bulk ZrF4 (C2/c), etch reaction ZrF4(s) + 4 Htfac(g) → Zr(tfac)4(g) + 4 HF(g) (tfac = trifluoroacetylacetonate) by ωB97M-V//r2SCAN+rVV10 (remark: only r2SCAN+rVV10 has a lab check's verdict) => energy change of the overall reaction per etched atom 2.00 eV
crystalline ScF3 (Pm-3m), etch reaction ScF3(s) + 3 iPrOH(g) → Sc(OiPr)3(g) + 3 HF(g) by HSE06-D3(BJ)//r2SCAN+rVV10 (remark: only r2SCAN+rVV10 has a lab check's verdict) => energy change of the overall reaction per etched atom 5.15 eV
GaF3(01-12) with a single GaF3 unit added, reaction Ga* + 3 F* + 2 HI(g) → GaFI2(g) + 2 HF(g) at the added Ga atom (originally bonded to 6 F), 2.01 nm² supercell by r2SCAN+rVV10 (remark: this method missed its lab check on which materials etch) => energy change of the overall reaction per etched atom 1.79 eV
(01-12) surface of α-AlF3 at its hexacoordinate site, reaction Al* + 3 F* + 2 NH3(g) → Al vacancy + AlF(NH2)2(g) + 2 HF(g) at a top Al atom (originally bonded to 6 F), 1.92 nm² supercell by rev-vdW-DF2//r2SCAN+rVV10 (remark: r2SCAN+rVV10 missed its lab check on which materials etch) => energy change of the overall reaction per etched atom 6.64 eV
F-covered monoclinic ZrO2(-111), 18.0 F atoms/nm², reaction Zr* + 4 F* + 2 iPrOH(g) → Zr vacancy + ZrF2(OiPr)2(g) + 2 HF(g) at a top Zr atom (originally bonded to 6 F; already out on the surface, 6.4 Å from its lattice site), on a reconstructed surface, cell area 1.33 nm² by HSE06-D3(BJ)//r2SCAN+rVV10 (remark: r2SCAN+rVV10 missed its lab check on which materials etch; the last uptake includes an O atom's return to its site; the surface has many rebuilt forms, and lower ones may exist; the surface is metastable, as it has a lower form) => energy change of the overall reaction per etched atom 3.10 eV
HfF4(100) with one added HfF4 unit, reaction Hf* + 4 F* + 4 Zn(C2H5)2(g) → Hf(C2H5)4(g) + 4 ZnF(C2H5)(g) at the added Hf atom (originally bonded to 6 F), 1.52 nm² cell by HSE06-D3(BJ)//r2SCAN+rVV10 (remark: r2SCAN+rVV10 missed its lab check on which materials etch) => energy change of the overall reaction per etched atom 6.50 eV
(001) facet of SnF4, reaction Sn* + 4 F* + 3 H2O(g) → Sn vacancy + SnF(OH)3(g) + 3 HF(g) at a top Sn atom (originally bonded to 6 F), 1.65 nm² supercell by ωB97M-V//r2SCAN+rVV10 (remark: r2SCAN+rVV10 missed its lab check on which materials etch) => energy change of the overall reaction per etched atom 5.02 eV
HfOF2 in the amorphous phase, reaction Hf* + 4 F* + 2 Ga(NMe2)3(g) → Hf vacancy + HfF2(NMe2)2(g) + 2 GaF(NMe2)2(g) at a top Hf atom (originally bonded to 6 F), 1.39 nm² supercell by RPBE//r2SCAN+rVV10 (remark: r2SCAN+rVV10 missed its lab check on which materials etch; one site of one small amorphous model) => energy change of the overall reaction per etched atom 1.38 eV
crystalline CuCl (F-43m), etch reaction CuCl(s) + N2H4(g) → CuCl(N2H4)(g) by RPBE//r2SCAN+rVV10 (remark: only r2SCAN+rVV10 has a lab check's verdict) => energy change of the overall reaction per etched atom -0.25 eV
bare h-La2O3(0001) slab, reaction La* + 3 HCl(g) + pyridine(g) → La vacancy holding 3 H + LaCl3(py)(g) (py = pyridine) at a top La atom (originally bonded to 6 O), 1.20 nm² supercell by RPBE//r2SCAN+rVV10 (remark: not checked against measurements) => energy change of the overall reaction per etched atom -2.72 eV
(100)-oriented MgO with a clean surface, reaction Mg* + 2 HCl(g) + N2H4(g) → Mg vacancy holding 2 H + MgCl2(N2H4)(g) at a top Mg atom (originally bonded to 5 O), 1.41 nm² supercell by rev-vdW-DF2//r2SCAN+rVV10 (remark: not checked against measurements) => energy change of the overall reaction per etched atom -0.23 eV
crystalline CoF2 (P42/mnm), etch reaction CoF2(s) + HCl(g) → CoFCl(g) + HF(g) by rev-vdW-DF2//r2SCAN+rVV10 (remark: only r2SCAN+rVV10 has a lab check's verdict) => energy change of the overall reaction per etched atom 1.94 eV
fluorinated rutile SnO2(110), with 9.3 F per nm², reaction Sn* + 4 F* + 3 Htfac(g) → Sn vacancy + SnF(tfac)3(g) + 3 HF(g) (tfac = trifluoroacetylacetonate) at a top Sn atom (originally bonded to 5 O and 1 F), 1.29 nm² cell by rev-vdW-DF2//r2SCAN+rVV10 (remark: r2SCAN+rVV10 missed its lab check on which materials etch; sensitive to the slab's thickness) => energy change of the overall reaction per etched atom 4.59 eV
(0001) facet of LaF3, reaction La* + 3 F* + 3 CF3COOH(g) → La vacancy + La(CF3COO)3(g) + 3 HF(g) at a top La atom (originally bonded to 9 F), 1.33 nm² supercell by HSE06-D3(BJ)//r2SCAN+rVV10 (remark: r2SCAN+rVV10 missed its lab check on which materials etch) => energy change of the overall reaction per etched atom 5.43 eV
a-SiO2 with free OH at 1.4 per nm², reaction Si* + 4 iPrOH(g) → Si vacancy holding 4 H + Si(OiPr)4(g) at a top Si atom (originally bonded to 4 O), 1.45 nm² supercell by RPBE//r2SCAN+rVV10 (remark: r2SCAN+rVV10 missed its lab check on which materials etch; a state may be metastable; another Si also takes a fifth neighbour, which the equation doesn't show; one patch of a glass that a learned potential made; the site is in a strained three-membered ring; the surface is metastable, as it has a lower form) => energy change of the overall reaction per etched atom -1.22 eV
bare CaO(100), reaction Ca* + 2 HCl(g) + 2 pyridine(g) → Ca vacancy holding 2 H + CaCl2(py)2(g) (py = pyridine) at a top Ca atom (originally bonded to 5 O), 1.37 nm² cell by HSE06-D3(BJ)//r2SCAN+rVV10 (remark: not checked against measurements) => energy change of the overall reaction per etched atom -2.10 eV